{"compound": "clean amorphous InGaZnO4 surface", "system": "surface In atom (bonded to 3 O, and to O of the adsorbate; 4.2 Å below the adsorbate-free surface's top heavy atom) beside adsorbed atomic O, coverage 0.86 per nm²", "method": "r2SCAN ΔSCF on r2SCAN+rVV10 geometries", "remark": "its lab check passed, but had no case like this; one small patch, and a learned potential made the glass; a bond of the surface opens", "core-level In 3d5/2 binding-energy shift (relative to the substrate's own line) [eV]": 0.13, "initial-state part of the In 3d5/2 shift (relative to the substrate's own line) [eV]": 0.17, "final-state (screening) part of the In 3d5/2 shift (relative to the substrate's own line) [eV]": -0.04}